First-principles data

compound; system; method; remark; shortest Cu–Cu bond length [Å]; length of the longest copper–copper bond [Å]; surface–adsorbate Cu–Si bond length [Å]
adsorbate-free Cu(100); "surface Cu atom (bonded to 8 Cu, and to Si of the adsorbate; level with the adsorbate-free surface's top heavy atom) beside reacted SiCl4 (split into Cl3Si (on Cu) and Cl (on Cu)), surface coverage 0.99 nm⁻²"; r²SCAN+rVV10; other products may be lower; 2.45; 2.58; 2.21